Crystal  Symmetry  Method  Result
FeCu₂GeS₄  Pmn2₁, orthorhombic  r²SCAN  hole effective mass along the a axis 2.9 m_0; effective mass of holes in the b direction 4.3 m_0; effective hole mass along the crystallographic c axis 6.5 m_0
Sr2ScPd4Sn3  P-4m2  r²SCAN  absorptive part of the interband relative permittivity at 3 eV 7.5; absorptive part of the interband relative permittivity at 5 eV 6.1